First-principles data

| crystal | case | method | remark | energy relative to the bulk monoclinic (P21/c) phase and free H2O at 0 K [meV per cation] |
|---|---|---|---|---|
| unsupported 8-cation-layer ZrO₂ (112) slab cleaved from the tetragonal P42/nmc phase | Miller indices referred to a 3.6 × 3.6 × 5.2 Å cell, 3 H₂O adsorbed per 37 Å² surface cell on each side | one-shot HSE06 on r2SCAN+rVV10 orbitals and geometries | not checked against measurements; it may have no barrier to the lower form; only metastable | 35.7 |